DFT results

When MgPtCuSn in #216 is calculated with MS2, the theoretical energy band gap is 0.0 eV.
We ran HSE06 on Zr6Ga2Al in #189 and found that its theoretical energy band gap is 0.0 eV.